DFT results

- the reaction CH3CH(CH3)OH* → CH3CH(CH3)O* + H* on Rh(111) precovered with 2.5 Me-amd per nm², 1.57 nm² cell, Me-amd: N,N'-dimethylacetamidinate: harmonic transition-state theory on RPBE//rev-vdW-DF2 (remark: may be too fast, as any rise to the separated fragments isn't counted; the reactant is unbound in this method, so this means little) log10 of the rate constant of the forward reaction in s⁻¹ at 200 °C 0.4, log10 of the rate constant of the forward reaction in s⁻¹ at 300 °C 2.4, log10 of the rate constant of the forward reaction in s⁻¹ at 400 °C 3.8
- reaction Al(CH3)3* → Al(CH3)2* + CH3* on Al-terminated RuAl(100) precovered with 1.9 PF3 per nm², A = 1.07 nm²: harmonic transition-state theory on optB88-vdW//rev-vdW-DF2 (remark: the same calculation in rev-vdW-DF2 missed its lab check on clean surfaces' barriers; an adsorbed state may be short-lived) log10 of the rate constant of the forward reaction in s⁻¹ at 200 °C 6.0, log10 of the rate constant of the forward reaction in s⁻¹ at 300 °C 7.3, log10 of the rate constant of the forward reaction in s⁻¹ at 400 °C 8.2
- reaction Co(acac)2* → Co(acac)* + acac* on Co/Si-terminated CoSi(100) precovered with 3.8 I per nm², 1.56 nm² cell, acac: acetylacetonate: harmonic transition-state theory on rev-vdW-DF2 (remark: this method missed its lab check on clean surfaces' barriers; a pose with a barely broken bond is lower; an adsorbed state may be short-lived; the surface itself rearranges; the search may have missed a lower arrangement of the layer; a lower path may have been missed; only an estimate, as no saddle converged; may be too fast, as any rise to the separated fragments isn't counted) log10 of the rate constant of the forward reaction in s⁻¹ at 200 °C 8.1, log10 of the rate constant of the forward reaction in s⁻¹ at 300 °C 9.0, log10 of the rate constant of the forward reaction in s⁻¹ at 400 °C 9.5
- reaction Ru(PhEt)(chd)* → Ru(cyclo[C(CH2CH2)CHCHCHCHCH])(chd)* + H* on Ru(10-15) precovered with 11.8 H per nm², 1.69 nm² cell, PhEt: ethylbenzene, chd: 1,3-cyclohexadiene: harmonic transition-state theory on rev-vdW-DF2 (remark: this method missed its lab check on clean surfaces' barriers; an adsorbate's ring lies on the surface, and has nearly left its metal; may be too fast, as any rise to the separated fragments isn't counted) log10 of the rate constant of the forward reaction in s⁻¹ at 200 °C 4.5, log10 of the rate constant of the forward reaction in s⁻¹ at 300 °C 5.8, log10 of the rate constant of the forward reaction in s⁻¹ at 400 °C 6.8
- the reaction cyclo[CH(SiH)CHCHCHCH]* → cyclo[CH(Si)CHCHCHCH]* + H* on Si/Ti-terminated Ti5Si3(0001): harmonic transition-state theory on RPBE//rev-vdW-DF2 (remark: the program warned about an electronic state; the barrier may be too low, as DFT didn't follow the whole path; the barrier may be far too high, as the path may not begin at the reactant's lowest pose) log10 of the rate constant of the forward reaction in s⁻¹ at 200 °C 7.2, log10 of the rate constant of the forward reaction in s⁻¹ at 300 °C 8.3, log10 of the rate constant of the forward reaction in s⁻¹ at 400 °C 9.1, log₁₀(k_−1/s⁻¹), reverse step, per site with θ = 1 for each reacting adsorbate, T = 300 °C 0.6
- reaction Ir(C2H4)2(Cp)* + O* → Ir(cyclo[CCHCHCHCH])(C2H4)2* + OH* on Ir(211) precovered with 7.7 O per nm², A = 1.82 nm²: harmonic transition-state theory on RPBE//rev-vdW-DF2 (remark: the barrier may be too high, as the path starts above the reactants' lowest state; may be too fast, as any rise to the separated fragments isn't counted) log10(kf/s⁻¹) at 200 °C, per site at unit coverages -0.4, log10(kf/s⁻¹) at 300 °C, per site at unit coverages 1.9, log10(kf/s⁻¹) at 400 °C, per site at unit coverages 3.6
- reaction SiH3OC(CH3)(CHC(CH3)(O))* → SiH2OC(CH3)(CHC(CH3)(O))* + H* at the Ni/Si-terminated NiSi(010) surface, with lattice constants b < a < c: harmonic transition-state theory on r2SCAN+rVV10//rev-vdW-DF2 (remark: the same calculation in rev-vdW-DF2 missed its lab check on barriers; a lower, chelated state may have been missed; the barrier may be too low, as DFT didn't follow the whole path) log10 of the rate constant of the forward reaction in s⁻¹ at 200 °C 11.4, log10 of the rate constant of the forward reaction in s⁻¹ at 300 °C 11.7, log10 of the rate constant of the forward reaction in s⁻¹ at 400 °C 11.9
- reaction AlCpI2* → AlI2* + (Cp)* on Al-terminated NiAl(100): harmonic transition-state theory on rev-vdW-DF2 (remark: this method missed its lab check on barriers; an adsorbate's ring lies on the surface, and has nearly left its metal) log10 of the rate constant of the forward reaction in s⁻¹ at 200 °C 12.5, log10 of the rate constant of the forward reaction in s⁻¹ at 300 °C 12.7, log10 of the rate constant of the forward reaction in s⁻¹ at 400 °C 12.8
- the reaction cyclo[CH(SiH)CHCHCHCH]* → cyclo[CH(Si)CHCHCHCH]* + H* on Si-terminated HfSi(210) (axes b < c < a): harmonic transition-state theory on rev-vdW-DF2 (remark: this method missed its lab check on barriers) log10 of the rate constant of the forward reaction in s⁻¹ at 200 °C 7.4, log10 of the rate constant of the forward reaction in s⁻¹ at 300 °C 8.4, log10 of the rate constant of the forward reaction in s⁻¹ at 400 °C 9.2, log₁₀(k_−1/s⁻¹), reverse step, per site with θ = 1 for each reacting adsorbate, T = 300 °C 11.1
- the reaction AlCl3* → AlCl2* + Cl* on Al-terminated Al3Ti(110) precovered with 15.0 F per nm², 1.4 nm² cell: harmonic transition-state theory on optB88-vdW//rev-vdW-DF2 (remark: the same calculation in rev-vdW-DF2 missed its lab check on clean surfaces' barriers; the surface itself rearranges; the layer rearranges into a lower form than its reference; an adsorbed state may be short-lived; the saddle has no imaginary mode on a rigid slab; counts from the reactant's rearranged layer; may include a further rebuilding of the surface; may be too fast, as any rise to the separated fragments isn't counted) log10 of the rate constant of the forward reaction in s⁻¹ at 200 °C 6.5, log10 of the rate constant of the forward reaction in s⁻¹ at 300 °C 7.5, log10 of the rate constant of the forward reaction in s⁻¹ at 400 °C 8.2
- the reaction Ti(N(CH3)2)2Cl2* → Ti(CH3NCH2)(N(CH3)2)Cl2* + H* on Si-terminated C54-TiSi2(111) precovered with 8.8 Si per nm², 1.36 nm² cell: harmonic transition-state theory on RPBE//rev-vdW-DF2 (remark: may be too fast, as any rise to the separated fragments isn't counted; the reactant is unbound in this method, so this means little) log10 of the rate constant of the forward reaction in s⁻¹ at 200 °C 7.6, log10 of the rate constant of the forward reaction in s⁻¹ at 300 °C 8.7, log10 of the rate constant of the forward reaction in s⁻¹ at 400 °C 9.4
- SiCl4* ⟶ SiCl3* + Cl* on a 9.0 nm⁻² Cl-precovered, Si-terminated CoSi2(111) surface, A = 1.12 nm²: harmonic transition-state theory on rev-vdW-DF2 (remark: this method missed its lab check on clean surfaces' barriers; the surface itself rearranges; the barrier may be too high, as the path starts above the reactants' lowest state; the saddle has no imaginary mode on a rigid slab; the layer rearranges into a higher form than its reference, and a lower one may exist; may include a further rebuilding of the surface; the saddle is mainly another motion than the bond's breaking; may be too fast, as any rise to the separated fragments isn't counted) log10 of the rate constant of the forward reaction in s⁻¹ at 200 °C -22.5, log10 of the rate constant of the forward reaction in s⁻¹ at 300 °C -16.5, log10 of the rate constant of the forward reaction in s⁻¹ at 400 °C -12.3
- elementary step CHCCHCHCHC* + * → CCHCHCHC* + CH* on Pt(111): harmonic transition-state theory on rev-vdW-DF2 (remark: this method missed its lab check on barriers) log10 of the rate constant of the forward reaction in s⁻¹ at 200 °C 1.9, log10 of the rate constant of the forward reaction in s⁻¹ at 300 °C 3.9, log10 of the rate constant of the forward reaction in s⁻¹ at 400 °C 5.3, log₁₀(k_−1/s⁻¹), reverse step, per site with θ = 1 for each reacting adsorbate, T = 300 °C -1.3
- reaction MoO2(acac)2* → MoO2(CH3C(O)CHC(CH2)O)(acac)* + H* on Mo(321) precovered with 1.2 acac per nm², 1.67 nm² cell, acac: acetylacetonate: harmonic transition-state theory on r2SCAN+rVV10//rev-vdW-DF2 (remark: the same calculation in rev-vdW-DF2 missed its lab check on clean surfaces' barriers; may be too fast, as any rise to the separated fragments isn't counted) log10 of the rate constant of the forward reaction in s⁻¹ at 200 °C 2.9, log10 of the rate constant of the forward reaction in s⁻¹ at 300 °C 4.6, log10 of the rate constant of the forward reaction in s⁻¹ at 400 °C 5.9, log10(reaction probability per collision from the gas) at 300 °C, site blocking by the layer ignored 0.0
- the reaction cyclo[CH2CH2CH2CH2CH]* → cyclo[CH2CH2CH2CHCH]* + H* on Hf/N-terminated HfN(100): harmonic transition-state theory on r2SCAN+rVV10//rev-vdW-DF2 (remark: the same calculation in rev-vdW-DF2 missed its lab check on barriers) log10 of the rate constant of the forward reaction in s⁻¹ at 200 °C 2.7, log10 of the rate constant of the forward reaction in s⁻¹ at 300 °C 4.6, log10 of the rate constant of the forward reaction in s⁻¹ at 400 °C 5.8, log₁₀(k_−1/s⁻¹), reverse step, per site with θ = 1 for each reacting adsorbate, T = 300 °C 2.4
- Si2H6* → SiH3SiH2* + H* on Si-terminated Mo3Si(110) with 8.9 Si/nm² preadsorbed, A = 1.35 nm²: harmonic transition-state theory on optB88-vdW//rev-vdW-DF2 (remark: the same calculation in rev-vdW-DF2 missed its lab check on clean surfaces' barriers) log10 of the rate constant of the forward reaction in s⁻¹ at 200 °C 5.7, log10 of the rate constant of the forward reaction in s⁻¹ at 300 °C 6.7, log10 of the rate constant of the forward reaction in s⁻¹ at 400 °C 7.5, log₁₀(k_−1/s⁻¹), reverse step, per site with θ = 1 for each reacting adsorbate, T = 300 °C 0.4, log10 of the reactive sticking probability at 300 °C -3.6
- reaction WOCl4* → WOCl3* + Cl* on Si-terminated tetragonal WSi2(112) precovered with 4.8 CH3 per nm², A = 1.24 nm²: harmonic transition-state theory on rev-vdW-DF2 (remark: this method missed its lab check on clean surfaces' barriers; includes a transfer of charge that depends on the cell, and is probably overstated; the surface itself rearranges; the layer rearranges into a higher form than its reference, and a lower one may exist; DFT didn't follow the whole path; may be too fast, as any rise to the separated fragments isn't counted) log10 of the rate constant of the forward reaction in s⁻¹ at 200 °C -4.3, log10 of the rate constant of the forward reaction in s⁻¹ at 300 °C -1.5, log10 of the rate constant of the forward reaction in s⁻¹ at 400 °C 0.4
- the reaction AlH2* + CuCl* → AlH2Cl* + Cu* on Al/Cu-terminated θ-CuAl2(101): harmonic transition-state theory on rev-vdW-DF2 (remark: this method missed its lab check on barriers) log10(kf/s⁻¹) at 200 °C, per site at unit coverages 9.9, log10(kf/s⁻¹) at 300 °C, per site at unit coverages 10.3, log10(kf/s⁻¹) at 400 °C, per site at unit coverages 10.7, log₁₀(k_−1/s⁻¹), reverse step, per site with θ = 1 for each reacting adsorbate, T = 300 °C 8.8
- the reaction RhCl(CO)2* + H* → Rh(CO)2* + HCl* on Si-terminated MnP-type RhSi(011) (axes b < a < c) precovered with 12.6 H per nm², 1.58 nm² cell: harmonic transition-state theory on RPBE//rev-vdW-DF2 (remark: the layer rearranges into a higher form than its reference, and a lower one may exist; it may split as it lands; may be too fast, as any rise to the separated fragments isn't counted) log10(kf/s⁻¹) at 200 °C, per site at unit coverages 1.3, log10(kf/s⁻¹) at 300 °C, per site at unit coverages 3.4, log10(kf/s⁻¹) at 400 °C, per site at unit coverages 4.9
- reaction Al(EtCp)(CH3)* → Al(EtCp)* + CH3* on Al-terminated Ni2Al3(10-11): harmonic transition-state theory on optB88-vdW//rev-vdW-DF2 (remark: the same calculation in rev-vdW-DF2 missed its lab check on barriers; an adsorbate's ring lies on the surface, and has nearly left its metal; the barrier may be too low, as DFT didn't follow the whole path) log10 of the rate constant of the forward reaction in s⁻¹ at 200 °C 8.9, log10 of the rate constant of the forward reaction in s⁻¹ at 300 °C 9.8, log10 of the rate constant of the forward reaction in s⁻¹ at 400 °C 10.4
- Si2H6* + Br* ⟶ SiH3SiH2* + HBr* over the Si-terminated tetragonal-phase MoSi2(112) slab precovered with 6.5 Br atoms per nm², A = 1.24 nm²: harmonic transition-state theory on RPBE//rev-vdW-DF2 (remark: the surface itself rearranges; the layer has a lower arrangement that the search missed; the barrier may be too high, as the path starts above the reactants' lowest state; the layer rearranges into a higher form than its reference, and a lower one may exist) log10(kf/s⁻¹) at 200 °C, per site at unit coverages -16.7, log10(kf/s⁻¹) at 300 °C, per site at unit coverages -11.7, log10(kf/s⁻¹) at 400 °C, per site at unit coverages -8.1